DFT results

[r²SCAN+rVV10] Si0.5Ge0.5(100)-(2×1), with one H on each dimer atom, Al atom (in AlCl2; bonded to 2 Cl, and to Si of the surface) of the adsorbed product of the step Si-H* + AlCl3 → Si-AlCl2* + HCl, coverage 0.82 per nm² (remark: one random arrangement of the alloy; the product may have lower forms): shortest bond length Al-Cl = 2.09 Å, longest bond length Al-Cl = 2.10 Å, bond length Al-Si (to the surface) = 2.40 Å, height above the adsorbate-free surface's top heavy atom = 2.1 Å